DFT results

Q: What does r2SCAN+SOC give for holes in Ag2MgSiSe4 [I-42m]?
A: The thermoelectric power (TEP) at 600 K with doping of 1e+18 per cubic centimetre is 708 uV/K, the thermoelectric power (TEP) at 600 K with doping of 1e+19 per cubic centimetre is 510 uV/K, the thermoelectric power (TEP) at 600 K with doping of 1e+20 per cubic centimetre is 314 uV/K and the thermoelectric power (TEP) at 600 K with doping of 1e+21 per cubic centimetre is 135 uV/K.

Task: estimate the HSE06+SOC result for conduction electrons in Ag<sub>6</sub>Mo<sub>2</sub>O<sub>7</sub>ClF<sub>3</sub> [P3m1, trigonal].
Answer: thermoelectric power (TEP) at 600 K with doping of 1e+18 per cubic centimetre -578 uV/K, thermoelectric power (TEP) at 600 K with doping of 1e+19 per cubic centimetre -381 uV/K, thermoelectric power (TEP) at 600 K with doping of 1e+20 per cubic centimetre -193 uV/K and thermoelectric power (TEP) at 600 K with doping of 1e+21 per cubic centimetre -52 uV/K

Q: What does r2SCAN+SOC give for electrons in NaPb2IO6 [P21/c]?
A: The thermoelectric power (TEP) at 600 K with doping of 1e+18 per cubic centimetre is -629 uV/K, the thermoelectric power (TEP) at 600 K with doping of 1e+19 per cubic centimetre is -432 uV/K, the thermoelectric power (TEP) at 600 K with doping of 1e+20 per cubic centimetre is -245 uV/K and the thermoelectric power (TEP) at 600 K with doping of 1e+21 per cubic centimetre is -114 uV/K.

Q: What does HSE06+SOC give for conduction electrons in MgGeF<sub>6</sub> [R-3, rhombohedral]?
A: The thermoelectric power (TEP) at 600 K with doping of 1e+18 per cubic centimetre is -524 uV/K, the thermoelectric power (TEP) at 600 K with doping of 1e+19 per cubic centimetre is -327 uV/K and the thermoelectric power (TEP) at 600 K with doping of 1e+20 per cubic centimetre is -147 uV/K.

Task: estimate the r2SCAN+SOC result for holes in Ag2CdSiTeS3 [Cm] (remark: The undoped crystal's own electrons and holes change the coefficient by 10 μV/K or more up to 10¹⁸ per cm³ at 900 K, and the second set's often at heavier doping and lower temperature too. Those values hang on the gap, and on giving electrons and holes the same relaxation time. r2SCAN usually makes a gap too narrow. HSE06 gives these bands a gap of 1.49 eV).
Answer: thermoelectric power (TEP) at 600 K with doping of 1e+18 per cubic centimetre 662 uV/K, thermoelectric power (TEP) at 600 K with doping of 1e+19 per cubic centimetre 464 uV/K, thermoelectric power (TEP) at 600 K with doping of 1e+20 per cubic centimetre 270 uV/K and thermoelectric power (TEP) at 600 K with doping of 1e+21 per cubic centimetre 96 uV/K

Task: estimate the HSE06+SOC result for conduction electrons in Ba<sub>2</sub>CaS<sub>3</sub> [P-3m1, trigonal].
Answer: thermoelectric power (TEP) at 600 K with doping of 1e+18 per cubic centimetre -590 uV/K, thermoelectric power (TEP) at 600 K with doping of 1e+19 per cubic centimetre -393 uV/K, thermoelectric power (TEP) at 600 K with doping of 1e+20 per cubic centimetre -203 uV/K and thermoelectric power (TEP) at 600 K with doping of 1e+21 per cubic centimetre -60 uV/K

Task: estimate the r2SCAN+SOC result for holes in ordered AgGaTe<sub>0.5</sub>Se<sub>1.5</sub> [C2, monoclinic] (remark: The undoped crystal's own electrons and holes change the coefficient by 10 μV/K or more up to 10¹⁸ per cm³ at 900 K, and the second set's often at heavier doping and lower temperature too. Those values hang on the gap, and on giving electrons and holes the same relaxation time. r2SCAN usually makes a gap too narrow. HSE06 gives these bands a gap of 1.29 eV).
Answer: thermoelectric power (TEP) at 600 K with doping of 1e+18 per cubic centimetre 572 uV/K, thermoelectric power (TEP) at 600 K with doping of 1e+19 per cubic centimetre 379 uV/K, thermoelectric power (TEP) at 600 K with doping of 1e+20 per cubic centimetre 213 uV/K and thermoelectric power (TEP) at 600 K with doping of 1e+21 per cubic centimetre 98 uV/K

Q: What does r2SCAN+SOC give for conduction electrons in Sr<sub>3</sub>Sc(BO<sub>3</sub>)<sub>3</sub> [R-3, rhombohedral] (remark: The electrons are so heavy that they may hop rather than move in bands, which the calculation assumes)?
A: The thermoelectric power (TEP) at 600 K with doping of 1e+18 per cubic centimetre is -890 uV/K, the thermoelectric power (TEP) at 600 K with doping of 1e+19 per cubic centimetre is -691 uV/K, the thermoelectric power (TEP) at 600 K with doping of 1e+20 per cubic centimetre is -493 uV/K and the thermoelectric power (TEP) at 600 K with doping of 1e+21 per cubic centimetre is -294 uV/K.

Task: estimate the HSE06+SOC result for hole transport in OSSb2Se [C2/m].
Answer: thermoelectric power (TEP) at 600 K with doping of 1e+18 per cubic centimetre 690 uV/K, thermoelectric power (TEP) at 600 K with doping of 1e+19 per cubic centimetre 491 uV/K, thermoelectric power (TEP) at 600 K with doping of 1e+20 per cubic centimetre 294 uV/K and thermoelectric power (TEP) at 600 K with doping of 1e+21 per cubic centimetre 109 uV/K

Task: estimate the HSE06+SOC result for conduction electrons in Mg<sub>4</sub>P<sub>6</sub>ON<sub>12</sub> [I-43m, cubic].
Answer: thermoelectric power (TEP) at 600 K with doping of 1e+18 per cubic centimetre -526 uV/K, thermoelectric power (TEP) at 600 K with doping of 1e+19 per cubic centimetre -329 uV/K, thermoelectric power (TEP) at 600 K with doping of 1e+20 per cubic centimetre -150 uV/K and thermoelectric power (TEP) at 600 K with doping of 1e+21 per cubic centimetre -44 uV/K

Task: estimate the HSE06+SOC result for electrons in Ag2CdSiTeSe3 [Cm].
Answer: thermoelectric power (TEP) at 600 K with doping of 1e+18 per cubic centimetre -333 uV/K, thermoelectric power (TEP) at 600 K with doping of 1e+19 per cubic centimetre -153 uV/K and thermoelectric power (TEP) at 600 K with doping of 1e+20 per cubic centimetre -51 uV/K

Task: estimate the r2SCAN+SOC result for holes in Nb2Se9 [P-1] (remark: The undoped crystal's own electrons and holes change the coefficient by 10 μV/K or more up to 10¹⁸ per cm³ at 600 K and up to 10¹⁹ at 900 K, and the second set's often at heavier doping and lower temperature too. Those values, of which some even have their sign reversed, hang on the gap, and on giving electrons and holes the same relaxation time. r2SCAN usually makes a gap too narrow. HSE06 gives these bands a gap of 1.48 eV).
Answer: thermoelectric power (TEP) at 600 K with doping of 1e+18 per cubic centimetre 692 uV/K, thermoelectric power (TEP) at 600 K with doping of 1e+19 per cubic centimetre 546 uV/K, thermoelectric power (TEP) at 600 K with doping of 1e+20 per cubic centimetre 348 uV/K and thermoelectric power (TEP) at 600 K with doping of 1e+21 per cubic centimetre 152 uV/K

Task: estimate the HSE06+SOC result for conduction electrons in Ba<sub>2</sub>CaGa<sub>2</sub>P<sub>4</sub> [C2/m, monoclinic].
Answer: thermoelectric power (TEP) at 600 K with doping of 1e+18 per cubic centimetre -536 uV/K, thermoelectric power (TEP) at 600 K with doping of 1e+19 per cubic centimetre -342 uV/K, thermoelectric power (TEP) at 600 K with doping of 1e+20 per cubic centimetre -172 uV/K and thermoelectric power (TEP) at 600 K with doping of 1e+21 per cubic centimetre -27 uV/K

Q: What does r2SCAN+SOC give for holes in Sr<sub>2</sub>CaAsN [Imma, orthorhombic] (remark: The undoped crystal's own electrons and holes change the coefficient by 10 μV/K or more up to 10¹⁸ per cm³ at 900 K, and the second set's often at heavier doping and lower temperature too. Those values hang on the gap, and on giving electrons and holes the same relaxation time. r2SCAN usually makes a gap too narrow. HSE06 gives these bands a gap of 1.09 eV)?
A: The thermoelectric power (TEP) at 600 K with doping of 1e+18 per cubic centimetre is 530 uV/K, the thermoelectric power (TEP) at 600 K with doping of 1e+19 per cubic centimetre is 339 uV/K, the thermoelectric power (TEP) at 600 K with doping of 1e+20 per cubic centimetre is 184 uV/K and the thermoelectric power (TEP) at 600 K with doping of 1e+21 per cubic centimetre is 102 uV/K.

Task: estimate the r2SCAN+SOC result for conduction electrons in ordered Mg<sub>0.25</sub>Cd<sub>0.75</sub>S [P-43m, cubic].
Answer: thermoelectric power (TEP) at 600 K with doping of 1e+18 per cubic centimetre -381 uV/K, thermoelectric power (TEP) at 600 K with doping of 1e+19 per cubic centimetre -194 uV/K and thermoelectric power (TEP) at 600 K with doping of 1e+20 per cubic centimetre -63 uV/K

Task: estimate the r2SCAN+SOC result for holes in Sr<sub>4</sub>Cu<sub>2</sub>O<sub>7</sub> [P2<sub>1</sub>/c, monoclinic] (remark: The undoped crystal's own electrons and holes change the coefficient by 10 μV/K or more up to 10¹⁹ per cm³ at 900 K, and the second set's often at heavier doping and lower temperature too. Those values hang on the gap, and on giving electrons and holes the same relaxation time. r2SCAN usually makes a gap too narrow. HSE06 gives these bands a gap of 2.18 eV).
Answer: thermoelectric power (TEP) at 600 K with doping of 1e+18 per cubic centimetre 730 uV/K, thermoelectric power (TEP) at 600 K with doping of 1e+19 per cubic centimetre 534 uV/K, thermoelectric power (TEP) at 600 K with doping of 1e+20 per cubic centimetre 338 uV/K and thermoelectric power (TEP) at 600 K with doping of 1e+21 per cubic centimetre 156 uV/K